compound	symmetry	case	theory	remark	ΔE_sub [eV]
ordered Mg₀.₄Zn₀.₆S₀.₂Se₀.₈	R3m	Ag_{Mg} (site 2 of 2), 1 in 8	r2SCAN+rVV10	-	3.51
TiAl₂	I4₁/amd	Au_{Al} (next to 8 Al and 4 Ti), 1 in 16	PET-OMat-S (machine-learned potential)	-	-0.31
TiAuIn₂	P4/mmm	Pb_{In}, 1 in 16	r2SCAN	-	0.72
MnFe₃Co₃Pt	P4mm	Ni_{Mn}, 1 in 4	PBEsol	not the ground state	-0.16
MgTiF₆	Fm3̄m	Au_{Mg}, 1 in 8	r2SCAN+D3(BJ)-ATM	-	9.31
rock-salt NbC	Fm-3m	In substituting for Nb, 1 in 16	PBEsol	-	5.48
BaIrP	P2₁3	Sb_{P}, 1 in 16	HSE06	-	0.95
AlB2-type MnB₂	-	Pd_{Mn}, 1 in 8	HSE06	not the ground state; doubtful: it includes the strain energy of another functional's geometry	0.99
Mg₄ScSe₅	I4/mmm	Ca_{Mg} (site 2 of 2), 1 in 20	SevenNet-0 (machine-learned potential)	-	-1.50
ordered Ga₀.₅Al₀.₅Cl₂	P2₁/c	O_{Cl} (site 2 of 4), 1 in 16	r2SCAN+rVV10	-	-0.23
PdAl	P213	Ru substituting for Pd, 1 in 16	OFR2	-	0.99
Ni5Sn	R32	Zn substituting for Ni (next to 9 Ni and 3 Sn), 1 in 20	HSE06	doubtful: it includes the strain energy of another functional's geometry	-1.34
Mn₃Co₇Pt₂	Pm	Ni_{Co} (site 2 of 4), 1 in 14	r2SCAN	doubtful: it includes the strain energy of another functional's geometry	-0.41
Hf₃Zr₃CN₅	Pmm2	O_{N} (site 3 of 5), 1 in 10	SevenNet-l3i5 (machine-learned potential)	-	-1.28
SrIrZn₂	R3m	Mn_{Ir}, 1 in 8	SevenNet-0 (machine-learned potential)	-	1.23
HfTaSe	P4/nmm	W_{Ta}, 1 in 8	r2SCAN+D3(BJ)	-	0.19
Hf3Cu2Al7	C2/m	Pd substituting for Cu, 1 in 6	r2SCAN	-	-1.55
ordered LaIr₂As₀.₅P₁.₅	P4̄m2	Sn_{As}, 1 in 4	r2SCAN+SOC	doubtful: it includes the strain energy of another functional's geometry	1.55
minium (Pb₃O₄)	-	As_{O} (site 2 of 2), 1 in 16	HSE06	doubtful: it includes the strain energy of another functional's geometry	3.96
TaNb₂Mo₃	P4/mmm	vanadium replacing Nb, 1 in 8	r2SCAN	-	0.25
Nb₅Se₄	I4/m	W_{Nb} (12-fold site), 1 in 15	PET-MAD-S 1.6 (machine-learned potential)	-	1.25
n = 2 Ruddlesden–Popper Sr₃Ti₂O₇	-	Sb_{Ti}, 1 in 8	HSE06	doubtful: it includes the strain energy of another functional's geometry	6.96
NiSi	Pmmn	Mg substituting for Ni, 1 in 16	r2SCAN+rVV10	-	2.76
In₂GaAl₃Sb₆	P1	Pb_{Al} (site 1 of 2), 1 in 9	PBEsol	doubtful	1.03
CaGeTe₂	R3̄m	Sb_{Te}, 1 in 14	r2SCAN	-	1.61
NbSn₄S₈Se₂	P3̄m1	Sb_{Sn} (next to 3 S and 3 Se), 1 in 16	rVV10	-	0.80
CaPt₂O₄	P4₂/mmc	Pb_{Pt}, 1 in 8	MS-B86bl	doubtful: it includes the strain energy of another functional's geometry	0.03
Ti₂CoGa	P4/mmm	Pd_{Co}, 1 in 8	MACE-MPA-0 (machine-learned potential)	-	0.01
Ge3Se2Te	P3m1	P substituting for Se (site 2 of 2), 1 in 8	rVV10	-	1.12
ordered Ga₀.₈Al₀.₂Sb	I4̄m2	Te_{Sb} (site 1 of 3), 1 in 15	LDA	doubtful: it includes the strain energy of another functional's geometry	0.41
ordered Sn₀.₅Ge₁.₅SiN₄	R3̄m	Ga_{Si}, 1 in 4	HSE06	doubtful: it includes the strain energy of another functional's geometry	2.90
KGeTe₃	P1̄	Ba_{K}, 1 in 6	HSE06	doubtful: it includes the strain energy of another functional's geometry	-1.23